{"compound": "rhombohedral LiFe6Ga4", "space_group": "R-3m, rhombohedral", "method": "DFT (PBEsol)", "magnetic moment [μB/atom]": 1.03}
{"compound": "wurtzite InAs", "space_group": "P63mc, hexagonal", "method": "DFT (PBEsol)", "lowest optical phonon at the zone centre (negative if imaginary) [cm⁻¹]": 36.45}
{"compound": "monoclinic PbTiTa2Se8", "space_group": "Cm, monoclinic", "method": "DFT (PBE)", "remark": "doubtful: the gap is so narrow that the bands may be crossed or inverted", "calculated smallest direct gap [eV]": 0.547}
{"compound": "cubic Pb2YNbO6", "space_group": "Fm-3m, cubic", "method": "DFT (PBEsol)", "formation energy [eV/atom]": -2.28}